Computed values

C12H12Ho2N2O16 (P-1, no. 2); r2SCAN+rVV10; elastic tensor component C44: 29.7 GPa; elastic tensor component C55: 22.3 GPa; elastic tensor component C66: 34.3 GPa; elastic tensor component C14: 4.7 GPa; elastic tensor component C15: -20.3 GPa; elastic tensor component C16: -5.5 GPa
(C12H10O4N2)Cl2 (C2, no. 5); r2SCAN+rVV10; elastic tensor component C44: 8.9 GPa; elastic tensor component C55: 9.8 GPa; elastic tensor component C66: 10.3 GPa; elastic tensor component C15: -7.4 GPa; elastic tensor component C25: -2.8 GPa; elastic tensor component C35: -15.6 GPa
Co3 Pd5 (P4/mmm, no. 123); r2SCAN meta-GGA; elastic tensor component C11: 325 GPa; elastic tensor component C12: 76.6 GPa; elastic tensor component C13: 144 GPa; elastic tensor component C33: 247 GPa; elastic tensor component C44: 92.1 GPa; elastic tensor component C66: 21.9 GPa
Cl6 Na3 Ti1 (P21/c, no. 14); r2SCAN+U; elastic tensor component C11: 38.5 GPa; elastic tensor component C12: 20.3 GPa; elastic tensor component C13: 13.0 GPa; elastic tensor component C22: 49.8 GPa; elastic tensor component C23: 15.7 GPa; elastic tensor component C33: 43.5 GPa